DFT results

1. TlAgGeF6 in F-43m: PET-MAD-S 1.6 (machine-learned potential) (remark: without LO-TO splitting) highest optical phonon frequency at Γ 607 cm^-1
2. BiGaCl6 in R-3, on the lattice of BiAlCl6: PBEsol isotropic shear modulus μ (Hill approximation) 18.27 GPa, E_VRH 46.05 GPa, elastic stiffness c11 52.61 GPa, elastic stiffness c12 13.63 GPa, elastic stiffness c13 24.80 GPa